DFT results

compound & symmetry & case & functional & remark & result \\
\hline
Sn$_{4}$NiIr & P4/mmm, no. 123 & on the lattice of CoNiSn4 & BEEF-vdW & - & density of states N(E) averaged over approximately E$_{F}$ ± 0.2 eV 0.351 states/eV per atom \\
In$_{4}$SbN$_{3}$ & Pm-3m, no. 221 & - & PBEsol+SOC & - & density of states N(E) averaged over approximately E$_{F}$ ± 0.2 eV 0.436 states/eV per atom \\
GaB$_{4}$As$_{3}$Sb$_{2}$ & R3m, no. 160 & - & r2SCAN & - & density of states N(E) averaged over approximately E$_{F}$ ± 0.2 eV 0.169 states/eV per atom \\
B19 IrMo & - & -3% uniaxial strain along [001] & HSE06 & - & density of states N(E) averaged over approximately E$_{F}$ ± 0.2 eV 0.491 states/eV per atom; mean Fermi speed 7.046 10⁵ m/s; uniaxial stress (tension positive) -18.06 GPa \\
Mo$_{5}$NbTa$_{2}$ & C2/m, no. 12 & - & PBEsol & - & density of states N(E) averaged over approximately E$_{F}$ ± 0.2 eV 0.497 states/eV per atom; modulus of rigidity (Hill average) 103.3 GPa; Hill-averaged Young's modulus 272.2 GPa; Poisson's ratio (Hill) 0.318; longitudinal wave velocity of the polycrystalline aggregate 5.664 km/s; isotropic aggregate V$_{S}$ 2.926 km/s \\
Sn$_{4}$GeSi$_{3}$ & R3m, no. 160 & - & LDA & doubtful & density of states N(E) averaged over approximately E$_{F}$ ± 0.2 eV 0.165 states/eV per atom \\
CoMoTa$_{2}$ & P4/mmm, no. 123 & - & vdW-DF-cx & - & density of states N(E) averaged over approximately E$_{F}$ ± 0.2 eV 0.800 states/eV per atom; mean Fermi speed 3.326 10⁵ m/s \\
SnPdPr & P-62m, no. 189 & - & MS1 & - & density of states N(E) averaged over approximately E$_{F}$ ± 0.2 eV 1.036 states/eV per atom; spin polarisation near the Fermi level 75.32 %; maximum site-projected spin moment 2.031 μB \\
Ag₄OBrI & #107 & - & LDA & - & density of states N(E) averaged over approximately E$_{F}$ ± 0.2 eV 0.309 states/eV per atom \\
NiPdGe & P4/nmm, no. 129 & - & HSE12s & - & density of states N(E) averaged over approximately E$_{F}$ ± 0.2 eV 0.130 states/eV per atom \\
Ni$_{2}$Pt$_{3}$Ba & P6/mmm, no. 191 & - & PBEsol & - & density of states N(E) averaged over approximately E$_{F}$ ± 0.2 eV 0.854 states/eV per atom; modulus of rigidity (Hill average) 74.61 GPa; Hill-averaged Young's modulus 194.1 GPa; second-order elastic constant C$_{11}$ 250.8 GPa; second-order elastic constant C$_{12}$ 107.2 GPa; second-order elastic constant C$_{13}$ 117.6 GPa \\
Sn$_{4}$HgSe$_{5}$ & I4/m, no. 87 & - & r2SCAN & - & density of states N(E) averaged over approximately E$_{F}$ ± 0.2 eV 0.255 states/eV per atom \\